Computed values

Q: What does HSE06 give for the (110) surface of HfTaAg (P4/nmm) (14.4 Å film)?
A: The work function is 4.5 eV.